First-principles data

With r2SCAN meta-GGA, we obtain for InP (F-43m) with 6.25% of the In atoms replaced by Hg (1.2×10²¹ cm⁻³) (ordered neutral dopants, r2SCAN+rVV10 lattice parameters of the pristine host, spin-orbit coupling neglected) (remark: the same calculation in HSE06 missed its lab check) a calculated change in E_g on adding as many holes to the undoped host in jellium of 0.024 eV, an increase in the optical gap ΔE_g,opt (undoped host, equal hole density in jellium) of 0.541 eV, an optical effective mass for the same hole doping modelled by a uniform neutralising background instead of dopants of 0.547 m_0 and an unscreened intraband plasma energy ħω_p of the undoped host cell charged with an equal number of holes in jellium of 1.76 eV.

Calculations on BAs (F-43m) with 3.12% of the B atoms replaced by Sn (1.1×10²¹ cm⁻³) (neutral dopants in a periodic supercell, undoped r2SCAN lattice parameters, without SOC) with TASK on r2SCAN geometries (remark: the same calculation in HSE06 missed its lab check) yield a calculated band gap change of the undoped host at the same electron concentration in a jellium background of -0.020 eV, an electron effective mass from the plasma frequency (undoped host in jellium, same n) of 0.347 m_0 and an unscreened plasma energy ħω_p of the undoped host at the same electron density in jellium of 2.13 eV.

Calculations on hydrogen-doped GeO2 in the rutile (P42/mnm) structure (H on 1.04% of O sites, 7.5×10²⁰ H atoms per cm³) (neutral dopants in a periodic supercell, undoped r2SCAN lattice parameters, without SOC) with TASK on r2SCAN geometries (remark: the same calculation in HSE06 missed its lab check) yield a calculated band gap change of the undoped host at the same electron concentration in a jellium background of -0.006 eV, an optical band gap widening (undoped host, same electron concentration, jellium background) of 0.987 eV, an electron effective mass from the plasma frequency (undoped host in jellium, same n) of 0.427 m_0 and an unscreened plasma energy ħω_p of the undoped host at the same electron density in jellium of 1.55 eV.

With HSE06 on r2SCAN+rVV10 geometries, we obtain for γ-InSe (R3m) with Cl on 3.12% of the Se sites (5.3×10²⁰ cm⁻³) (bulk layered crystal, periodic array of neutral dopants, site beside 3 In (in its layer's upper half, along z), at the undoped r2SCAN+rVV10 lattice, no spin-orbit coupling) (remark: this method missed its lab check) a calculated band gap change of the undoped host at the same electron concentration in a jellium background of -0.030 eV.

Calculations on InAlP2 (P-4m2) with 3.12% Te substitution for P (6.8×10²⁰ cm⁻³) (ordered alloy supercell, periodic charge-neutral doping, pristine r2SCAN lattice constants, SOC not included) with r2SCAN meta-GGA (remark: the same calculation in HSE06 missed its lab check) yield a calculated band gap change of the undoped host at the same electron concentration in a jellium background of -0.010 eV.

Calculations on 2H-WS2 (P63/mmc) with Cl on 6.25% of the S sites (2.3×10²¹ cm⁻³) (bulk layered crystal, periodic array of neutral dopants, at the undoped r2SCAN+rVV10 lattice, site symmetry 3m, no spin-orbit coupling) with HSE06 on r2SCAN+rVV10 geometries (remark: this method missed its lab check; another form is close in energy, and other methods may prefer it) yield a calculated band gap change of the undoped host at the same electron concentration in a jellium background of -0.037 eV.

With TASK on r2SCAN geometries, we obtain for carbon-doped GaAlAs2 (P-4m2) with [C_As] = 1.4×10²¹ cm⁻³ (6.25% of that sublattice) (ordered alloy supercell, periodic charge-neutral doping, pristine r2SCAN lattice constants, SOC not included) (remark: the same calculation in HSE06 missed its lab check) a calculated change in E_g on adding as many holes to the undoped host in jellium of 0.029 eV, an optical effective mass for the same hole doping modelled by a uniform neutralising background instead of dopants of 0.507 m_0 and an unscreened intraband plasma energy ħω_p of the undoped host cell charged with an equal number of holes in jellium of 1.93 eV.

With TASK on r2SCAN geometries, we obtain for α-Ga2O3 (R-3c) containing 1.3×10²¹ cm⁻³ substitutional Sn on Ga sites (3.12% site fraction) (neutral dopants in a periodic supercell, undoped r2SCAN lattice parameters, without SOC) (remark: the same calculation in HSE06 missed its lab check) a calculated band gap change of the undoped host at the same electron concentration in a jellium background of -0.036 eV, an electron effective mass from the plasma frequency (undoped host in jellium, same n) of 0.445 m_0 and an unscreened plasma energy ħω_p of the undoped host at the same electron density in jellium of 2.00 eV.

Calculations on γ-InSe (R3m) with Zn on 2% of the In sites (3.4×10²⁰ cm⁻³) (bulk layered crystal, periodic array of neutral dopants, site beside 3 Se and 1 In (in its layer's lower half, along z), at the undoped r2SCAN+rVV10 lattice, site symmetry 3m, no spin-orbit coupling) with TASK on r2SCAN+rVV10 geometries (remark: the same calculation in HSE06 missed its lab check; another form is close in energy, and other methods may prefer it) yield a calculated change in E_g on adding as many holes to the undoped host in jellium of 0.012 eV, an increase in the optical gap ΔE_g,opt (undoped host, equal hole density in jellium) of 0.478 eV, an optical effective mass for the same hole doping modelled by a uniform neutralising background instead of dopants of 0.528 m_0 and an unscreened intraband plasma energy ħω_p of the undoped host cell charged with an equal number of holes in jellium of 0.942 eV.

With HSE06 on r2SCAN geometries, we obtain for bulk AlP (F-43m) in which 3.12% of the aluminum sites are occupied by zinc (impurity density 7.6×10²⁰ cm⁻³) (neutral dopants in a periodic supercell, undoped r2SCAN lattice parameters, without SOC) (remark: this method missed its lab check) a calculated change in E_g on adding as many holes to the undoped host in jellium of 0.005 eV, an optical effective mass for the same hole doping modelled by a uniform neutralising background instead of dopants of 0.613 m_0 and an unscreened intraband plasma energy ħω_p of the undoped host cell charged with an equal number of holes in jellium of 1.31 eV.

Calculations on cubic SrTiO3 (Pm-3m) with H/(H+O) = 4.17% (2.1×10²¹ cm⁻³) (neutral dopants in a periodic supercell, undoped r2SCAN lattice parameters, without SOC) with r2SCAN meta-GGA (remark: the same calculation in HSE06 missed its lab check) yield a calculated band gap change of the undoped host at the same electron concentration in a jellium background of 0.177 eV, an electron effective mass from the plasma frequency (undoped host in jellium, same n) of 0.790 m_0 and an unscreened plasma energy ħω_p of the undoped host at the same electron density in jellium of 1.91 eV.

With HSE06 on r2SCAN geometries, we obtain for beryllium-doped GaAlAs2 (P-4m2) with [Be_Al] = 1.4×10²¹ cm⁻³ (12.5% of that sublattice) (ordered alloy supercell, periodic charge-neutral doping, pristine r2SCAN lattice constants, SOC not included) (remark: this method missed its lab check) a calculated change in E_g on adding as many holes to the undoped host in jellium of -0.009 eV, an increase in the optical gap ΔE_g,opt (undoped host, equal hole density in jellium) of 0.376 eV, an optical effective mass for the same hole doping modelled by a uniform neutralising background instead of dopants of 0.494 m_0 and an unscreened intraband plasma energy ħω_p of the undoped host cell charged with an equal number of holes in jellium of 1.95 eV.